DFT results

AlGaSSe₂ (R3m) by PET-OMat-S+D3(BJ) (machine-learned potential) → incompressibility 42 GPa
Ba₃SnS₄ (Pmm2) by DFT-HSE06 → incompressibility 41 GPa
BaSrCuAg (F4̄3m) by DFT-PBEsol → incompressibility 31 GPa
BaTa₂O₆ (C2/m) by MACE-MPA-0 (machine-learned potential) → incompressibility 86 GPa